formula  symmetry  system  functional  remark  ΔEf [eV]
NiCuSi  F-43m  neutral Cu vacancy, 24-atom cell, from the pure elements  r2SCAN meta-GGA  doubtful: it includes the strain energy of another functional's geometry  -0.7
NbSe2  #194  neutral V_Se, supercell size: 24 atoms, chemical potential limit: Nb-rich  PBE+D3(BJ)  -  1.3
HfW3Al2C2  #156  neutral W_Hf, 32-atom supercell, referenced to the pure elements  DFT-LDA  -  1.5
Pb3Ti2SnO9  #35  neutral V_Pb (site 1 of 2), 30-atom supercell, referenced to the pure elements  DFT (PBE)  -  4.0
Ti2Ni2AlSb  #160  neutral V_Ni (next to 3 Al, 1 Sb and 4 Ti), 24-atom supercell, referenced to the pure elements  PET-OMat-S (machine-learned potential)  -  2.6
MgCdCl4  -  neutral Mg vacancy in a sheet, 24-atom cell, from the pure elements  vdW-DF2  doubtful: it includes the strain energy of another functional's geometry  7.8
α-Ga4GeO8  -  neutral V_O (next to 1 Ga and 2 Ge), 26-atom supercell, referenced to the pure elements  DFT (PBE)  -  4.0
In3GaN4  #156  neutral In_Ga (site 2 of 2), 48-atom supercell, referenced to the pure elements  MACE-MPA-0 (machine-learned potential)  -  0.6
sulphotsumoite (Bi3Te2S)  -  neutral S_Bi (next to 3 S), 36-atom supercell, referenced to the pure elements  SevenNet-0+D3(BJ) (machine-learned potential)  -  1.2
LiMg14Sn  Amm2  neutral Li-on-Mg antisite (site 7 of 7), 32-atom cell, from the pure elements  DFT (PBEsol)  -  -0.2
ScTaB4  #47  neutral V_Sc, -1.5% biaxial strain in the (001) plane ({10-10} of the parent hexagonal lattice), 24-atom supercell, relative to the pure elements  DFT (PBE)  -  4.5
GeSi2C2Sn  #119  neutral C_i, 54-atom supercell, referenced to the pure elements  r2SCAN meta-GGA  -  2.6
orthorhombic MgSiN2  -  neutral Mg_i, 32-atom supercell, referenced to the pure elements  DFT-LDA  doubtful: it includes the strain energy of another functional's geometry  7.1
SnGe2  P3m1  neutral Ge vacancy (next to 4 Ge), 24-atom cell, Ge-rich  SCAN  doubtful: it includes the strain energy of another functional's geometry  2.0
CdZn2Te3  #156  neutral Cd_Te (next to 1 Cd and 3 Zn), 24-atom supercell, referenced to the pure elements  PBEsol+D3(BJ)  doubtful: it includes the strain energy of another functional's geometry  3.4
HfSiC2  #156  neutral Si_Hf (site 2 of 3), 36-atom supercell, referenced to the pure elements  DFT (PBEsol)  -  0.4
Ga2PSb  P-4m2  neutral P-on-Sb antisite, under +1% of biaxial strain in the (001) plane, 32-atom cell, from the pure elements  PET-OMAD-S (machine-learned potential)  -  -0.5
Ni2PAs  #12  neutral V_As, 32-atom supercell, referenced to the pure elements  r2SCAN meta-GGA  doubtful: it includes the strain energy of another functional's geometry  0.6
BaTiTe2H2  #25  neutral V_Te (10-fold site), 24-atom supercell, +0.75% in-plane biaxial strain, (100)-oriented in the ordered crystal's frame, pure-element reservoirs  DFT-LDA  doubtful: it includes the strain energy of another functional's geometry  2.1
PbCdTe2  #1  neutral Cd_Te (site 1 of 6), 24-atom supercell, referenced to the pure elements  DFT (PBEsol)  -  1.5
alpha-Na2MoO4  -  neutral V_O, 28-atom supercell, referenced to the pure elements  r2SCAN meta-GGA  -  5.3
HfZr2TiO8  Cmm2  neutral O vacancy (site 4 of 4), 24-atom cell, from the pure elements  SevenNet-0 (machine-learned potential)  -  5.4
Mg2SnSiN4  I-4  neutral Si-on-Sn antisite, 32-atom cell, from the pure elements  r2SCAN meta-GGA  doubtful: it includes the strain energy of another functional's geometry  -2.6
KNbO3  Pm  neutral O vacancy (6-fold site), 30-atom cell, from the pure elements  SevenNet-0 (machine-learned potential)  -  4.1
Co3NiSi8  Pmmm  neutral Si interstitial, 24-atom cell, from the pure elements  PET-OMat-S (machine-learned potential)  -  2.9
Ti2S3Se  P3m1  neutral Se vacancy, 24-atom cell, from the pure elements  PET-OMat-S (machine-learned potential)  doubtful: it includes the strain energy of another functional's geometry  2.0
Zn4S3Se  #38  neutral V_Zn (next to 2 S and 2 Se), 48-atom supercell, referenced to the pure elements  r2SCAN meta-GGA  doubtful  4.0
Ge2STe  #8  neutral Te_i, 36-atom supercell, referenced to the pure elements  DFT (PBEsol)  doubtful: it includes the strain energy of another functional's geometry  1.2
InGaAlP3  #8  neutral In_P (next to 2 Al, 1 Ga and 1 In), 36-atom supercell, +1.6% in-plane biaxial strain, (100)-oriented in the ordered crystal's frame, pure-element reservoirs  SevenNet-0+D3(BJ) (machine-learned potential)  -  2.2
Sr2CuAsO6  Fm-3m  neutral Cu vacancy, 40-atom cell, from the pure elements  DFT (PBE)  doubtful: it includes the strain energy of another functional's geometry  2.8
In2GaAlO6  #187  neutral Al_In, 30-atom supercell, referenced to the pure elements  DFT (PBE)  -  -2.9
TiSi  #65  neutral H_i, supercell size: 32 atoms, chemical potential limit: Si-rich  r2SCAN meta-GGA  -  0.7